DFT results

Within r2SCAN, Zr2VNi9 (#123) is found to have a reflectance at 450 nm of 65 %, a reflectance at 550 nm of 65 %, a reflectance at 633 nm of 65 % and a reflectance at 650 nm of 65 %. Within r2SCAN, Nb4CoP (#124) is found to have a nearest-neighbour spacing d(Co–Co) of 2.50 angstrom, a nearest-neighbour spacing d(P–P) of 2.50 angstrom and a shortest Nb–Co bond length of 2.58 angstrom.